[r2SCAN meta-GGA] Zr6Ga2C [P2_1/c], dilute limit of Hg doping: mercury heat of solution = -0.23 eV, enthalpy of solution of Hg at saturation = 0.63 eV, relaxation volume of the Hg solute = 5.6 Å^3
[r2SCAN meta-GGA] YZrRu2 [P4/mmm], dilute Hg solute: mercury heat of solution = 0.06 eV, enthalpy of solution of Hg at saturation = 1.10 eV, relaxation volume of the Hg solute = 9.5 Å^3